Calculated properties

[ωB97M-V//ωB97X-D3(BJ)] gaseous CoF(iPr-amd), name: (N,N'-diisopropylacetamidinato)fluorocobalt (remark: not checked against measurements): electron affinity (vertical) = 0.32 eV, adiabatic electron affinity = 0.74 eV